SCAN predicts that Ru5Al3 (P-6m2) has a density of states N(E) averaged over approximately E_F ± 0.2 eV of 0.645 states/eV per atom.